Simulation summary

Q: What does BEEF-vdW give for ditantalum pentoxide (Ta2O5) (space group No. 65) (started as P2/m)?
A: The formation energy is -2.9 eV atom⁻¹.
In experiments on Ta2O5 (phase not stated), the formation enthalpy is -2050 kJ/mol (293 K).

Q: What does DFT-PBEsol give for HgZn4Se3Te2 (space group No. 160)?
A: The formation energy is -0.5 eV atom⁻¹.